{"compound": "WSiC2", "space_group": "P3m1", "system": "neutral Si_W (site 1 of 2), supercell of 32 atoms", "method": "PBEsol", "average nearest-neighbor outward relaxation at the defect site [Å]": -0.222, "largest displacement of a host atom [Å]": 0.268}
{"compound": "ordered In0.6Ga0.2Al0.2Sb", "space_group": "R3m", "system": "neutral V_In (site 1 of 3), supercell of 40 atoms", "method": "PBEsol", "average nearest-neighbor outward relaxation at the defect site [Å]": -0.473, "largest displacement of a host atom [Å]": 0.577}
{"compound": "HfNbN2", "space_group": "P3m1", "system": "neutral Hf vacancy, 36-atom cell", "method": "PBE", "average nearest-neighbor outward relaxation at the defect site [Å]": 0.074, "largest displacement of a host atom [Å]": 0.083}
{"compound": "AlBN2", "space_group": "Cm", "system": "neutral Al vacancy (5-fold site), under -0.5% of biaxial strain in the (001) plane (on the ordered crystal's own axes), 32-atom cell", "method": "PBE", "average nearest-neighbor outward relaxation at the defect site [Å]": 0.009, "largest displacement of a host atom [Å]": 0.550}
{"compound": "Hf2Se3Te", "space_group": "P3m1", "system": "neutral Te vacancy, 24-atom cell", "method": "PBE+D3(BJ)", "average nearest-neighbor outward relaxation at the defect site [Å]": -0.002, "largest displacement of a host atom [Å]": 0.037}
{"compound": "Ag2BiO3", "space_group": "Pc", "system": "neutral V_Ag (site 1 of 4), supercell of 24 atoms", "method": "PBEsol", "average nearest-neighbor outward relaxation at the defect site [Å]": 0.191, "largest displacement of a host atom [Å]": 0.317}
{"compound": "PtSeTe", "space_group": "P3m1", "system": "neutral V_Te, supercell of 27 atoms", "method": "PBEsol", "average nearest-neighbor outward relaxation at the defect site [Å]": -0.007, "largest displacement of a host atom [Å]": 0.087}
{"compound": "HfTa2C3", "space_group": "P-3m1", "system": "neutral V_C (next to 6 Ta), supercell of 24 atoms", "method": "PBEsol", "average nearest-neighbor outward relaxation at the defect site [Å]": 0.052, "largest displacement of a host atom [Å]": 0.052}
{"compound": "In5GaAs6", "space_group": "Amm2", "system": "neutral In vacancy (next to 6 As), 24-atom cell", "method": "PBEsol", "average nearest-neighbor outward relaxation at the defect site [Å]": -0.038, "largest displacement of a host atom [Å]": 1.028}
{"compound": "In2AlPAs2", "space_group": "Cm", "system": "neutral V_As (next to 1 Al and 3 In), supercell of 36 atoms", "method": "PBE", "average nearest-neighbor outward relaxation at the defect site [Å]": -0.186, "largest displacement of a host atom [Å]": 0.492}
{"compound": "ordered Hf0.5Zr0.25Ti0.25O2", "space_group": "Pm", "system": "neutral V_Hf (site 1 of 2), supercell of 24 atoms", "method": "PBEsol", "average nearest-neighbor outward relaxation at the defect site [Å]": 0.158, "largest displacement of a host atom [Å]": 0.393}
{"compound": "Nb2CP", "space_group": "P63/mmc", "system": "neutral Nb vacancy, 32-atom cell", "method": "r2SCAN", "average nearest-neighbor outward relaxation at the defect site [Å]": -0.012, "largest displacement of a host atom [Å]": 0.090}
{"compound": "LaFeSi", "space_group": "P4/nmm", "system": "neutral V_Si, supercell of 24 atoms", "method": "PBE", "average nearest-neighbor outward relaxation at the defect site [Å]": -0.025, "largest displacement of a host atom [Å]": 0.113}
{"compound": "CaF2", "space_group": "Fm-3m", "system": "neutral Ca vacancy, 24-atom cell", "method": "PBEsol", "average nearest-neighbor outward relaxation at the defect site [Å]": 0.153, "largest displacement of a host atom [Å]": 0.153}
{"compound": "CsKNiF6", "space_group": "F-43m", "system": "neutral V_F, supercell of 36 atoms", "method": "PBEsol", "average nearest-neighbor outward relaxation at the defect site [Å]": -0.027, "largest displacement of a host atom [Å]": 0.984}
{"compound": "Cd2HgS2Se", "space_group": "P3m1", "system": "neutral Hg_Cd (next to 1 S and 3 Se), supercell of 24 atoms", "method": "PBE", "average nearest-neighbor outward relaxation at the defect site [Å]": 0.029, "largest displacement of a host atom [Å]": 0.032}